Relaxed structures from a DFT study of NH2NH adsorbed on Ir(111) precovered with 7.8 CO per nm²

They can include metastable forms and reference structures, such as a clean host or a free molecule. Learned potentials proposed many of the starting structures, and made any amorphous part.

A slab (C8H3Ir96N2O8), relaxed in rev-vdW-DF2 with the first 64 atoms held:
117
Lattice="10.9144 0 0 -5.4572 9.4522 0 0 0 27.5" pbc="T T F"
Ir 1.364 0.788 6
Ir 4.093 0.788 6
Ir 6.822 0.788 6
Ir 9.55 0.788 6
Ir 0 3.151 6
Ir 2.729 3.151 6
Ir 5.457 3.151 6
Ir 8.186 3.151 6
Ir -1.364 5.514 6
Ir 1.364 5.514 6
Ir 4.093 5.514 6
Ir 6.822 5.514 6
Ir -2.729 7.877 6
Ir 0 7.877 6
Ir 2.729 7.877 6
Ir 5.457 7.877 6
Ir 0 0 8.228
Ir 2.729 0 8.228
Ir 5.457 0 8.228
Ir 8.186 0 8.228
Ir -1.364 2.363 8.228
Ir 1.364 2.363 8.228
Ir 4.093 2.363 8.228
Ir 6.822 2.363 8.228
Ir -2.729 4.726 8.228
Ir 0 4.726 8.228
Ir 2.729 4.726 8.228
Ir 5.457 4.726 8.228
Ir -4.093 7.089 8.228
Ir -1.364 7.089 8.228
Ir 1.364 7.089 8.228
Ir 4.093 7.089 8.228
Ir 0 1.575 10.456
Ir 2.729 1.575 10.456
Ir 5.457 1.575 10.456
Ir 8.186 1.575 10.456
Ir -1.364 3.938 10.456
Ir 1.364 3.938 10.456
Ir 4.093 3.938 10.456
Ir 6.822 3.938 10.456
Ir -2.729 6.301 10.456
Ir 0 6.301 10.456
Ir 2.729 6.301 10.456
Ir 5.457 6.301 10.456
Ir -4.093 8.665 10.456
Ir -1.364 8.665 10.456
Ir 1.364 8.665 10.456
Ir 4.093 8.665 10.456
Ir 1.364 0.788 12.684
Ir 4.093 0.788 12.684
Ir 6.822 0.788 12.684
Ir 9.55 0.788 12.684
Ir 0 3.151 12.684
Ir 2.729 3.151 12.684
Ir 5.457 3.151 12.684
Ir 8.186 3.151 12.684
Ir -1.364 5.514 12.684
Ir 1.364 5.514 12.684
Ir 4.093 5.514 12.684
Ir 6.822 5.514 12.684
Ir -2.729 7.877 12.684
Ir 0 7.877 12.684
Ir 2.729 7.877 12.684
Ir 5.457 7.877 12.684
Ir 0.014 0.016 14.889
Ir 2.711 0.013 14.924
Ir 5.445 0.009 14.875
Ir -1.345 2.382 14.896
Ir 4.086 2.367 14.944
Ir 6.808 2.369 14.875
Ir -2.713 4.729 14.902
Ir 5.438 4.735 14.924
Ir -4.092 7.089 14.858
Ir -1.359 7.074 14.902
Ir 1.358 7.064 14.896
Ir 4.086 7.07 14.889
Ir 2.731 9.451 14.853
Ir 1.364 2.368 14.956
Ir 0.011 4.72 14.966
Ir 2.724 4.724 14.956
Ir 8.197 1.547 17.019
Ir 6.838 3.922 17.025
Ir -1.342 8.659 17.025
Ir 1.394 8.669 17.019
Ir 4.056 8.686 17.003
Ir -2.708 6.29 17.091
Ir 5.513 6.322 17.093
Ir -4.083 8.606 17.093
Ir 1.377 3.932 17.247
Ir -0.025 1.516 17.3
Ir 2.756 1.516 17.279
Ir 5.537 1.529 17.298
Ir -1.403 3.914 17.298
Ir 4.158 3.945 17.279
Ir 0.002 6.348 17.298
Ir 2.768 6.354 17.301
N 6.331 7.373 18.742
C -0.234 1.198 19.1
C 2.814 1.208 19.095
C 5.868 1.341 19.105
C -1.754 3.907 19.1
C 1.369 3.938 19.096
C 4.46 4.056 19.093
N -3.377 6.676 19.14
C -0.173 6.655 19.099
C 2.936 6.696 19.1
H 5.778 7.693 19.551
H 7.308 5.833 19.689
H -2.763 7.293 19.692
O -0.36 0.943 20.226
O 2.852 0.965 20.229
O 6.093 1.213 20.233
O -2.019 3.954 20.232
O 4.695 4.153 20.226
O -0.353 6.861 20.23
O 3.091 6.933 20.226
O 1.359 3.945 20.253

A slab (C8H3Ir96N2O8), relaxed in rev-vdW-DF2 with the first 64 atoms held:
117
Lattice="10.9144 0 0 -5.4572 9.4522 0 0 0 27.5" pbc="T T F"
Ir 1.364 0.788 6
Ir 4.093 0.788 6
Ir 6.822 0.788 6
Ir 9.55 0.788 6
Ir 0 3.151 6
Ir 2.729 3.151 6
Ir 5.457 3.151 6
Ir 8.186 3.151 6
Ir -1.364 5.514 6
Ir 1.364 5.514 6
Ir 4.093 5.514 6
Ir 6.822 5.514 6
Ir -2.729 7.877 6
Ir 0 7.877 6
Ir 2.729 7.877 6
Ir 5.457 7.877 6
Ir 0 0 8.228
Ir 2.729 0 8.228
Ir 5.457 0 8.228
Ir 8.186 0 8.228
Ir -1.364 2.363 8.228
Ir 1.364 2.363 8.228
Ir 4.093 2.363 8.228
Ir 6.822 2.363 8.228
Ir -2.729 4.726 8.228
Ir 0 4.726 8.228
Ir 2.729 4.726 8.228
Ir 5.457 4.726 8.228
Ir -4.093 7.089 8.228
Ir -1.364 7.089 8.228
Ir 1.364 7.089 8.228
Ir 4.093 7.089 8.228
Ir 0 1.575 10.456
Ir 2.729 1.575 10.456
Ir 5.457 1.575 10.456
Ir 8.186 1.575 10.456
Ir -1.364 3.938 10.456
Ir 1.364 3.938 10.456
Ir 4.093 3.938 10.456
Ir 6.822 3.938 10.456
Ir -2.729 6.301 10.456
Ir 0 6.301 10.456
Ir 2.729 6.301 10.456
Ir 5.457 6.301 10.456
Ir -4.093 8.665 10.456
Ir -1.364 8.665 10.456
Ir 1.364 8.665 10.456
Ir 4.093 8.665 10.456
Ir 1.364 0.788 12.684
Ir 4.093 0.788 12.684
Ir 6.822 0.788 12.684
Ir 9.55 0.788 12.684
Ir 0 3.151 12.684
Ir 2.729 3.151 12.684
Ir 5.457 3.151 12.684
Ir 8.186 3.151 12.684
Ir -1.364 5.514 12.684
Ir 1.364 5.514 12.684
Ir 4.093 5.514 12.684
Ir 6.822 5.514 12.684
Ir -2.729 7.877 12.684
Ir 0 7.877 12.684
Ir 2.729 7.877 12.684
Ir 5.457 7.877 12.684
Ir 1.366 2.343 14.919
Ir 6.826 2.347 14.924
Ir 9.554 2.346 14.948
Ir 4.097 2.363 14.854
Ir -2.721 4.729 14.916
Ir -0.003 4.708 14.876
Ir 2.741 4.732 14.902
Ir 5.461 4.733 14.912
Ir -1.361 7.074 14.867
Ir 1.382 7.096 14.898
Ir 6.805 7.081 14.899
Ir -2.742 9.447 14.875
Ir 5.439 9.444 14.91
Ir 0.025 9.45 14.883
Ir 4.085 7.085 14.953
Ir 2.732 9.444 14.96
Ir 1.372 3.938 17.026
Ir 6.828 3.94 17.044
Ir 0.004 6.294 17.015
Ir -1.375 8.643 17
Ir -4.061 8.668 17.036
Ir 2.785 1.565 17.11
Ir 5.419 1.599 17.096
Ir 4.093 3.94 17.084
Ir 0.075 1.57 17.299
Ir 8.157 1.604 17.279
Ir -1.331 3.966 17.277
Ir -2.691 6.339 17.295
Ir 2.69 6.263 17.299
Ir 5.49 6.276 17.3
Ir 1.304 8.657 17.293
Ir 4.112 8.661 17.252
N 4.101 1.781 18.747
C 0.488 1.567 19.093
C 7.905 1.789 19.095
N 4.086 3.173 19.14
C -1.129 4.111 19.105
C 2.463 5.96 19.096
C 5.539 5.993 19.11
C -2.538 6.728 19.093
C 0.91 8.625 19.09
C 4.118 8.64 19.099
H 4.101 1.143 19.555
H 3.238 3.39 19.686
H 4.924 3.406 19.695
O 0.806 1.587 20.21
O 7.701 1.928 20.229
O -0.983 4.209 20.25
O 2.335 5.702 20.223
O 5.549 5.731 20.243
O -2.437 7.001 20.214
O 0.619 8.633 20.215
O 4.098 8.622 20.256

A slab (C8H3Ir96N2O8), relaxed in rev-vdW-DF2 with the first 64 atoms held:
117
Lattice="10.9144 0 0 -5.4572 9.4522 0 0 0 27.5" pbc="T T F"
Ir 1.364 0.788 6
Ir 4.093 0.788 6
Ir 6.822 0.788 6
Ir 9.55 0.788 6
Ir 0 3.151 6
Ir 2.729 3.151 6
Ir 5.457 3.151 6
Ir 8.186 3.151 6
Ir -1.364 5.514 6
Ir 1.364 5.514 6
Ir 4.093 5.514 6
Ir 6.822 5.514 6
Ir -2.729 7.877 6
Ir 0 7.877 6
Ir 2.729 7.877 6
Ir 5.457 7.877 6
Ir 0 0 8.228
Ir 2.729 0 8.228
Ir 5.457 0 8.228
Ir 8.186 0 8.228
Ir -1.364 2.363 8.228
Ir 1.364 2.363 8.228
Ir 4.093 2.363 8.228
Ir 6.822 2.363 8.228
Ir -2.729 4.726 8.228
Ir 0 4.726 8.228
Ir 2.729 4.726 8.228
Ir 5.457 4.726 8.228
Ir -4.093 7.089 8.228
Ir -1.364 7.089 8.228
Ir 1.364 7.089 8.228
Ir 4.093 7.089 8.228
Ir 0 1.575 10.456
Ir 2.729 1.575 10.456
Ir 5.457 1.575 10.456
Ir 8.186 1.575 10.456
Ir -1.364 3.938 10.456
Ir 1.364 3.938 10.456
Ir 4.093 3.938 10.456
Ir 6.822 3.938 10.456
Ir -2.729 6.301 10.456
Ir 0 6.301 10.456
Ir 2.729 6.301 10.456
Ir 5.457 6.301 10.456
Ir -4.093 8.665 10.456
Ir -1.364 8.665 10.456
Ir 1.364 8.665 10.456
Ir 4.093 8.665 10.456
Ir 1.364 0.788 12.684
Ir 4.093 0.788 12.684
Ir 6.822 0.788 12.684
Ir 9.55 0.788 12.684
Ir 0 3.151 12.684
Ir 2.729 3.151 12.684
Ir 5.457 3.151 12.684
Ir 8.186 3.151 12.684
Ir -1.364 5.514 12.684
Ir 1.364 5.514 12.684
Ir 4.093 5.514 12.684
Ir 6.822 5.514 12.684
Ir -2.729 7.877 12.684
Ir 0 7.877 12.684
Ir 2.729 7.877 12.684
Ir 5.457 7.877 12.684
Ir 5.455 0.01 14.911
Ir 8.187 0.004 14.882
Ir -1.369 2.371 14.906
Ir 1.353 2.373 14.879
Ir 4.093 2.358 14.863
Ir 6.847 2.366 14.904
Ir -2.72 4.732 14.944
Ir 0.001 4.73 14.939
Ir 2.738 4.707 14.92
Ir 5.478 4.742 14.902
Ir -1.365 7.085 14.942
Ir 1.354 7.077 14.889
Ir 4.102 7.082 14.876
Ir -2.727 9.427 14.893
Ir -5.445 9.451 14.88
Ir -4.085 7.097 14.955
Ir 0.012 1.565 17.028
Ir 2.709 1.559 17.011
Ir 2.741 6.312 17.032
Ir 1.393 8.654 17.03
Ir 4.081 8.651 17.031
Ir 5.436 1.592 17.094
Ir 4.113 3.891 17.1
Ir 6.85 3.933 17.09
Ir 8.201 1.509 17.279
Ir -1.345 3.904 17.273
Ir 1.428 3.9 17.306
Ir -2.73 6.303 17.267
Ir 0.064 6.317 17.278
Ir 5.407 6.313 17.269
Ir -4.125 8.712 17.299
Ir -1.329 8.705 17.283
N 4.994 2.864 18.737
C 8.184 1.102 19.072
N 6.208 3.541 19.142
C -1.307 3.748 19.104
C 1.747 3.687 19.105
C -2.814 6.31 19.102
C 5.013 6.344 19.064
C 0.325 6.416 19.104
C -4.301 9.036 19.108
C -1.202 9.041 19.089
H 4.437 2.546 19.544
H 6.814 2.902 19.674
H 5.991 4.361 19.724
O 8.14 0.847 20.207
O 2.023 3.529 20.223
O 4.773 6.324 20.203
O 0.497 6.477 20.247
O -4.426 9.246 20.24
O -1.107 9.31 20.214
O -1.3 3.64 20.259
O -2.898 6.299 20.26

A slab (C8H3Ir96N2O8), relaxed in rev-vdW-DF2 with the first 64 atoms held:
117
Lattice="10.9144 0 0 -5.4572 9.4522 0 0 0 27.5" pbc="T T F"
Ir 1.364 0.788 6
Ir 4.093 0.788 6
Ir 6.822 0.788 6
Ir 9.55 0.788 6
Ir 0 3.151 6
Ir 2.729 3.151 6
Ir 5.457 3.151 6
Ir 8.186 3.151 6
Ir -1.364 5.514 6
Ir 1.364 5.514 6
Ir 4.093 5.514 6
Ir 6.822 5.514 6
Ir -2.729 7.877 6
Ir 0 7.877 6
Ir 2.729 7.877 6
Ir 5.457 7.877 6
Ir 0 0 8.228
Ir 2.729 0 8.228
Ir 5.457 0 8.228
Ir 8.186 0 8.228
Ir -1.364 2.363 8.228
Ir 1.364 2.363 8.228
Ir 4.093 2.363 8.228
Ir 6.822 2.363 8.228
Ir -2.729 4.726 8.228
Ir 0 4.726 8.228
Ir 2.729 4.726 8.228
Ir 5.457 4.726 8.228
Ir -4.093 7.089 8.228
Ir -1.364 7.089 8.228
Ir 1.364 7.089 8.228
Ir 4.093 7.089 8.228
Ir 0 1.575 10.456
Ir 2.729 1.575 10.456
Ir 5.457 1.575 10.456
Ir 8.186 1.575 10.456
Ir -1.364 3.938 10.456
Ir 1.364 3.938 10.456
Ir 4.093 3.938 10.456
Ir 6.822 3.938 10.456
Ir -2.729 6.301 10.456
Ir 0 6.301 10.456
Ir 2.729 6.301 10.456
Ir 5.457 6.301 10.456
Ir -4.093 8.665 10.456
Ir -1.364 8.665 10.456
Ir 1.364 8.665 10.456
Ir 4.093 8.665 10.456
Ir 1.364 0.788 12.684
Ir 4.093 0.788 12.684
Ir 6.822 0.788 12.684
Ir 9.55 0.788 12.684
Ir 0 3.151 12.684
Ir 2.729 3.151 12.684
Ir 5.457 3.151 12.684
Ir 8.186 3.151 12.684
Ir -1.364 5.514 12.684
Ir 1.364 5.514 12.684
Ir 4.093 5.514 12.684
Ir 6.822 5.514 12.684
Ir -2.729 7.877 12.684
Ir 0 7.877 12.684
Ir 2.729 7.877 12.684
Ir 5.457 7.877 12.684
Ir 5.474 0.003 14.876
Ir 1.358 2.343 14.88
Ir -1.358 2.356 14.949
Ir 4.089 2.366 14.877
Ir 6.843 2.364 14.876
Ir 0.004 4.706 14.874
Ir 2.747 4.73 14.905
Ir 5.447 4.727 14.907
Ir 8.188 4.718 14.878
Ir -1.364 7.108 14.893
Ir 1.392 7.098 14.902
Ir 6.806 7.094 14.904
Ir -2.732 9.436 14.91
Ir 2.746 9.449 14.948
Ir 5.454 9.443 14.948
Ir 4.101 7.077 14.959
Ir 2.76 1.563 17.029
Ir 5.451 1.581 17.008
Ir 1.376 3.917 17.027
Ir 6.83 3.925 17.034
Ir -2.704 6.29 17.025
Ir -0.002 6.276 17.006
Ir -1.317 8.636 17.147
Ir 1.326 8.656 17.125
Ir 0.052 1.599 17.277
Ir 8.146 1.597 17.283
Ir 4.098 3.864 17.292
Ir -1.354 3.987 17.297
Ir 2.688 6.259 17.297
Ir 5.502 6.254 17.268
Ir -4.031 8.653 17.274
Ir 4.092 8.654 17.256
C 0.227 1.8 19.106
C 7.916 1.805 19.093
C 4.085 3.475 19.098
C -1.356 4.413 19.092
C 5.695 6.038 19.094
C 2.402 6.069 19.097
N -0.78 8.544 19.119
C -3.778 8.644 19.101
C 3.996 8.645 19.094
N 0.655 8.679 19.195
H -1.019 7.639 19.546
H 6.312 0.142 19.617
H 1.071 7.955 19.799
O 0.33 1.943 20.25
O 7.739 1.926 20.237
O 4.075 3.2 20.223
O -1.354 4.715 20.212
O 5.809 5.889 20.236
O 2.18 5.969 20.236
O -3.604 8.635 20.245
O 3.901 8.639 20.25

A slab (C8Ir96O8), relaxed in rev-vdW-DF2 with the first 64 atoms held:
112
Lattice="10.9144 0 0 -5.4572 9.4522 0 0 0 27.5" pbc="T T F"
Ir 1.364 0.788 6
Ir 4.093 0.788 6
Ir 6.822 0.788 6
Ir 9.55 0.788 6
Ir 0 3.151 6
Ir 2.729 3.151 6
Ir 5.457 3.151 6
Ir 8.186 3.151 6
Ir -1.364 5.514 6
Ir 1.364 5.514 6
Ir 4.093 5.514 6
Ir 6.822 5.514 6
Ir -2.729 7.877 6
Ir 0 7.877 6
Ir 2.729 7.877 6
Ir 5.457 7.877 6
Ir 0 0 8.228
Ir 2.729 0 8.228
Ir 5.457 0 8.228
Ir 8.186 0 8.228
Ir -1.364 2.363 8.228
Ir 1.364 2.363 8.228
Ir 4.093 2.363 8.228
Ir 6.822 2.363 8.228
Ir -2.729 4.726 8.228
Ir 0 4.726 8.228
Ir 2.729 4.726 8.228
Ir 5.457 4.726 8.228
Ir -4.093 7.089 8.228
Ir -1.364 7.089 8.228
Ir 1.364 7.089 8.228
Ir 4.093 7.089 8.228
Ir 0 1.575 10.456
Ir 2.729 1.575 10.456
Ir 5.457 1.575 10.456
Ir 8.186 1.575 10.456
Ir -1.364 3.938 10.456
Ir 1.364 3.938 10.456
Ir 4.093 3.938 10.456
Ir 6.822 3.938 10.456
Ir -2.729 6.301 10.456
Ir 0 6.301 10.456
Ir 2.729 6.301 10.456
Ir 5.457 6.301 10.456
Ir -4.093 8.665 10.456
Ir -1.364 8.665 10.456
Ir 1.364 8.665 10.456
Ir 4.093 8.665 10.456
Ir 1.364 0.788 12.684
Ir 4.093 0.788 12.684
Ir 6.822 0.788 12.684
Ir 9.55 0.788 12.684
Ir 0 3.151 12.684
Ir 2.729 3.151 12.684
Ir 5.457 3.151 12.684
Ir 8.186 3.151 12.684
Ir -1.364 5.514 12.684
Ir 1.364 5.514 12.684
Ir 4.093 5.514 12.684
Ir 6.822 5.514 12.684
Ir -2.729 7.877 12.684
Ir 0 7.877 12.684
Ir 2.729 7.877 12.684
Ir 5.457 7.877 12.684
Ir 0.008 0.021 14.883
Ir 2.734 0.028 14.886
Ir 5.454 0.008 14.888
Ir -1.346 2.378 14.903
Ir 6.813 2.361 14.888
Ir -2.715 4.713 14.885
Ir 5.436 4.707 14.886
Ir -4.093 7.089 14.892
Ir -1.346 7.083 14.885
Ir 1.361 7.065 14.903
Ir 4.079 7.071 14.883
Ir 2.732 9.45 14.867
Ir 1.365 2.371 14.956
Ir 4.088 2.366 14.952
Ir 0.009 4.721 14.964
Ir 2.722 4.721 14.956
Ir 8.199 1.544 17.029
Ir 6.83 3.952 17.032
Ir -2.756 6.317 17.044
Ir 5.502 6.316 17.042
Ir -4.083 8.619 17.042
Ir -1.372 8.651 17.032
Ir 1.399 8.669 17.029
Ir 4.103 8.658 17.025
Ir 1.364 3.939 17.242
Ir -0.023 1.511 17.295
Ir 2.747 1.515 17.275
Ir 5.534 1.531 17.301
Ir -1.423 3.941 17.283
Ir 4.155 3.952 17.274
Ir -0.032 6.351 17.283
Ir 2.773 6.354 17.295
C -0.242 1.23 19.11
C 2.812 1.242 19.104
C 5.869 1.338 19.111
C -1.774 3.932 19.101
C 1.349 3.948 19.094
C 4.425 4.036 19.104
C -0.201 6.658 19.101
C 2.905 6.684 19.11
O -0.386 1.041 20.241
O 2.863 1.062 20.245
O 6.099 1.206 20.236
O -2.001 3.931 20.234
O 1.338 3.955 20.25
O 4.609 4.085 20.244
O -0.315 6.856 20.234
O 2.995 6.904 20.241
